- CaB<sub>2</sub>I<sub>8</sub> in P-3m1, trigonal: PBE+D3(BJ) energy of formation -0.6 eV per atom
- HfZrSi2O8 in I-4: PBEsol (remark: doubtful: it includes the strain energy of another functional's geometry) energy of formation -3.2 eV per atom